- CHCHC(C)O adsorbed on Ru(10-15): rev-vdW-DF2 smallest bond length between C of the adsorbate and Ru of the surface 2.00 angstrom, smallest bond length between O of the adsorbate and Ru of the surface 1.99 angstrom, smallest bond length between H of the adsorbate and Ru of the surface 2.00 angstrom, largest C-C bond length inside the adsorbate 1.47 angstrom, r(C–O) within the adsorbate 1.33 angstrom, d_max(C-H) within the adsorbate 1.15 angstrom